First-principles data

We ran r2SCAN on the (010) surface of Cu2CdBS3Br (Pmn21) and found that its surface energy is 0.24 J/m². We ran r2SCAN on WTc$_3$ (2 1 2) (P4$_2$/mmc) and found that its surface energy is 2.98 J/m². We ran r2SCAN on Sr$_5$CaPb$_2$O$_8$ (3 0 1) (I-42m) and found that its surface energy is 0.64 J/m². When the (101) surface of ZrTi3O8 (P2) is calculated with r2SCAN, the surface energy is 1.53 J/m². When Cu$_{11}$Zn$_3$GeS$_{15}$ (1 1 0) (Cm) is calculated with r2SCAN, the surface energy is 0.58 J/m². We ran r2SCAN on KHg$_2$ (0 1 1) (Imma) (same orientation, cut at a different position) (remark: perhaps lowered by a distortion) and found that its surface energy is 0.26 J/m². We ran r2SCAN+U on CsNi$_2$CoO$_6$ (0 0 1) (Cmcm) (spin-restricted) and found that its surface energy is 0.35 J/m². We ran r2SCAN+rVV10 on Ac$_5$InTe$_4$ (0 0 1) (I4/m) and found that its surface energy is 0.61 J/m². We ran r2SCAN+rVV10 on the (100) surface of Ge3SiS8 (I-4) and found that its surface energy is 0.59 J/m². When PbZrO$_3$ (0001) (R-3) is calculated with r2SCAN, the surface energy is 0.05 J/m². We ran r2SCAN on Zr$_2$NiOsSb$_2$ (2 0 1) (P-4m2) (spin-restricted) (remark: may be polar) and found that its surface energy is 1.81 J/m². When Pd$_2$Ga$_2$O$_7$ (4 0 -3) (C2/m) is calculated with r2SCAN, the surface energy is 0.97 J/m². We ran r2SCAN+rVV10 on NaLa$_2$BiSeS (01-14) (P-3m1) and found that its surface energy is 0.55 J/m². When Nb$_2$V$_2$C$_3$ (3 1 -1) (C2/m) is calculated with r2SCAN, the surface energy is 2.02 J/m². We ran r2SCAN on CsInHf$_7$O$_{16}$ (1 0 1) (P1) and found that its surface energy is 0.97 J/m². We ran r2SCAN on La$_2$TaNbO$_2$N$_4$ (1 1 0) (P1) and found that its surface energy is 1.42 J/m². When MgSi$_4$(CN$_2$)$_3$N$_4$ (1 0 0) (P2) is calculated with r2SCAN, the surface energy is 1.25 J/m². When La$_4$Ir$_6$O$_{19}$ (1 0 0) (I23) is calculated with r2SCAN, the surface energy is 1.41 J/m². We ran r2SCAN on a (1 1 0) slab of stalderite (TlCuZn$_2$As$_2$S$_6$) (remark: may be polar) and found that its surface energy is 0.44 J/m². When the (110) surface of CuZn2AlS4 (I-4) is calculated with r2SCAN, the surface energy is 0.73 J/m². We ran r2SCAN on HfCoAl$_2$ (0 2 1) (Cmcm) (spin-restricted) and found that its surface energy is 2.16 J/m². We ran r2SCAN on K (0 0 1) (P6$_3$/mmc) (same orientation, cut at a different position) (remark: perhaps lowered by a distortion) and found that its surface energy is 0.15 J/m². When K (bcc, Im-3m) is measured, the mean surface energy is 0.149 J/m². We ran r2SCAN on Cu$_3$WSbTe$_3$ (21-31) (R3m) and found that its surface energy is 0.55 J/m². When Re$_6$IrB$_3$ (11-21) (P6$_3$mc) is calculated with r2SCAN, the surface energy is 3.38 J/m². When Ca$_2$HfO$_4$ (1 3 0) (Pbam) is calculated with r2SCAN, the surface energy is 1.31 J/m². When ThCu$_2$P$_2$ (10-12) (P-3m1) is calculated with r2SCAN+rVV10, the surface energy is 1.02 J/m². We ran r2SCAN+D4 on the (01-11) surface of Li4Cu2Te3 (P-3m1) and found that its surface energy is 0.26 J/m². When MoAs$_2$Te$_2$ (10-14) (P6$_3$/mmc) is calculated with r2SCAN+rVV10 (remark: may be polar), the surface energy is 0.79 J/m². We ran r2SCAN+rVV10 on the (010) surface of CaMg2Sb2 (Fdd2) and found that its surface energy is 0.66 J/m². We ran r2SCAN on MgAl$_4$Te$_7$ (0 1 0) (P1) and found that its surface energy is 0.36 J/m². When Hf$_2$GeN$_4$ (3 1 0) (Fd-3m) is calculated with r2SCAN, the surface energy is 1.67 J/m². We ran r2SCAN on ZnAs$_2$ (1 1 0) (C2/c) and found that its surface energy is 0.58 J/m².